amorphous 1:1:4 indium-gallium-zinc oxide, O atom (bonded to 3 In and 1 Zn at 1.92 to 2.21 Å), pristine, quenched model 2
functional: HSE06 on r2SCAN geometries
remark: such values missed their lab check; a learned potential made the glass
C_Q(¹⁷O): 2.62 MHz

clean Rh(111), C atom (bonded to 3 H and Si; one of 2 alike) of intact adsorbed SiMe2(NMe2)2, adsorbed at a surface density of 1.01 × 10¹⁴ per cm²
functional: RPBE ΔSCF on r2SCAN+rVV10 geometries
remark: not checked against measurements; the hole is probably overscreened in this small cell
ΔBE(C 1s) vs. C bonded to 3 H and Si in Me2Si(NMe2)2(g) after adding Φ of the adsorbate-free surface: -0.12 eV

TiCl4 adsorbed on fluorinated anatase TiO2(001), with 4.7 terminal F per nm², molecularly adsorbed at 0.78 per nm²
functional: r2SCAN+rVV10
remark: the real surface's reconstruction is left out
minimum Cl-Ti distance between adsorbate Cl and surface Ti: 2.45 angstrom
minimum Ti-O distance between adsorbate Ti and surface O: 1.87 angstrom
maximum adsorption-induced Ti–Cl bond length change: 0.200 angstrom

aqueous equilibrium [Fe(C2H7O7P2)(H2O)4]²⁺ + H2O ⇌ [Fe(C2H7O7P2)(OH)(H2O)4]⁺ + H⁺, ligand, in any protonation state: 1-hydroxyethane-1,1-diphosphonate
functional: r2SCAN-D4/SMD//B3LYP-D4 with no outer waters and a literature proton hydration energy
remark: the same calculation in ωB97M-V/SMD missed its lab check; the method's mean absolute error on like measurements is 4.0 log units
acidity constant pK_a at 25 °C: -5.2

Ta(NH₂)F* dissociation to Ta(NH₂)* + F* over ε-TaN(101̄1) with N termination
functional: rev-vdW-DF2
remark: this method puts whole depositions too far uphill
energy of reaction with all species adsorbed separately: 0.39 eV

dissociative electron capture by gaseous InI₃ to give InI₂⁻ and atomic iodine
functional: B2GP-PLYP-D3(BJ)//ωB97X-D3(BJ)
remark: not checked against measurements
thermodynamic energy threshold E_thr at 0 K: -0.70 eV

gas-phase reaction Zn(acac)2 + HF → ZnF(acac) + Hacac, acac: acetylacetonato
functional: CCSD(T)//PBE0-D3(BJ)
remark: not checked against measurements
enthalpy of reaction at 298 K: 75.2 kJ mol⁻¹

bare C54-TiSi2(001), surface Ti atom (bonded to 8 Si, and to Co of the adsorbate; level with the adsorbate-free surface's top heavy atom) beside reacted CoCp(CO)2 (split into C5H5Co (on Si and Ti), CO (on Ti) and CO (on Si and Ti)), coverage 0.64 per nm²
functional: RPBE ΔSCF on r2SCAN+rVV10 geometries
remark: its lab check passed, but had no case like this; the thin slab distorts; the surface is metastable, as it has a lower form; other products may be lower
titanium 2p3/2 core-electron binding energy shift (ΔCEBE) from the same level in the substrate: 0.59 eV